First-principles data

BeHgZn2S3Se (space group Cm)
functional: HSE06
calculated smallest valence-to-conduction band gap at the same k-point: 2.150 eV
direction-averaged hole mass m$_{h}$ (harmonic mean): 0.477 m_0

Al2W5 (space group R-3m)
functional: r²SCAN
bulk modulus B$_{0}$: 223 GPa

FeV$_{2}$TeS$_{5}$ (space group Cm)
functional: LDA
DOS within ~0.2 eV of E$_{F}$: 0.583 states/eV per atom
largest local magnetic moment (spin contribution): 2.137 Bohr magnetons

LaInS$_{2}$ (space group R$\bar{3}$m), (0001) plane strained biaxially by -3%
functional: PBEsol
V/N: 26.7 A^3/atom

VIr$_{4}$Co$_{3}$ (space group I4/mmm)
functional: PET-OMat-S (machine-learned potential)
elastic constant C$_{44}$: 198.6 GPa
ν (Hill average): 0.231
v$_{L}$ (polycrystal): 5.256 km s⁻¹
transverse acoustic velocity v$_{T}$ in polycrystalline form: 3.111 km s⁻¹
Θ$_{D}$ (elastic): 437.9 K

CdAl$_{4}$Sb$_{4}$Se (space group R3m)
functional: PBEsol
direction-averaged hole mass m$_{h}$ (harmonic mean): 0.187 m_0

Ta$_{2}$Nb$_{2}$Ni$_{5}$ (space group Immm)
functional: HSE06
V/N: 13.7 A^3/atom

Ba2LuRuO6 (space group Fm-3m), started as P-1
functional: rSCAN
remark: not the ground state; doubtful: it includes the strain energy of another functional's geometry
energy relative to the Fm$\bar{3}$m phase: 0.01 meV atom⁻¹

CaRuC (space group P4/nmm), at p = 6 GPa
functional: PBEsol
V/N: 16.6 A^3/atom

Nb$_{3}$SnTe$_{6}$ (space group P6$_{3}$22)
functional: MACE-MPA-0 (machine-learned potential)
V/N: 29.1 A^3/atom

IrSnTe$_{4}$ (space group C2/m), P2/m atomic arrangement with 0% mixed pairs
functional: PBEsol
energy relative to the C2/m ordering: 45.45 meV atom⁻¹

Cu$_{2}$Se$_{3}$ (space group R$\bar{3}$m), lattice fixed to that of Cu$_{2}$Te$_{3}$
functional: rMS-RPBEl
DOS within ~0.2 eV of E$_{F}$: 0.553 states/eV per atom

Pb$_{7}$SSe$_{5}$Te (space group R3m)
functional: r²SCAN
mass per unit volume: 7.989 g cm⁻³
nearest-neighbor distance averaged over all atoms: 3.083 Å
cell parameter a: 4.384 Å
lattice parameter c: 75.12 Å
first-shell ⟨d⟩ at the Pb site: 3.090 Å

carbon disulphide (space group Cmce), at p = 1.5 GPa
functional: rVV10
remark: doubtful
effective mass of electrons: 0.70 m_0

Hg$_{3}$S$_{2}$Se (space group P6$_{3}$mc)
functional: LDA
remark: doubtful: it includes the strain energy of another functional's geometry
E$_{form}$: -0.20 eV/atom

Co$_{2}$Si$_{3}$ (space group P$\bar{3}$m1), lattice fixed to that of Co$_{2}$Al$_{3}$
functional: GAM
DOS within ~0.2 eV of E$_{F}$: 0.391 states/eV per atom

Fe$_{2}$In$_{3}$ (space group P$\bar{3}$m1), (0001) plane strained biaxially by +2%
functional: PBEsol+SOC
DOS within ~0.2 eV of E$_{F}$: 0.557 states/eV per atom
largest local magnetic moment (spin contribution): 2.287 Bohr magnetons
largest orbital moment magnitude on any atom: 0.104 Bohr magnetons

CoNi$_{3}$Cu$_{2}$ (space group P3m1)
functional: PET-OMat-S (machine-learned potential)
E$_{form}$: 0.01 eV/atom

C$_{3}$H$_{6}$N$_{2}$S (space group P2$_{1}$/c), at p = 2 GPa
functional: HSE06+D3(BJ)
remark: doubtful: the cell isn't fully relaxed
calculated smallest valence-to-conduction band gap at the same k-point: 4.757 eV

Y$_{2}$AlSi (space group Amm2)
functional: PBEsol
V/N: 22.8 A^3/atom

wolframite-type iron(II) tungstate, (001) plane strained biaxially by +2.25%
functional: SCAN
magnetic moment: 0.67 μ_B/atom

Pb$_{2}$HfTiO$_{6}$ (space group I4/mmm)
functional: PBEsol
V/N: 13.0 A^3/atom

MoRhNiAg (space group P4mm)
functional: PET-OMat-S (machine-learned potential)
V/N: 14.4 A^3/atom

LiNbIrAl (space group P$\bar{4}$3m)
functional: SevenNet-0 (machine-learned potential)
highest phonon frequency at q = 0 for the cell used in the calculation: 469.2 cm⁻¹
energy relative to the F$\bar{4}$3m ordering: 144.5 meV atom⁻¹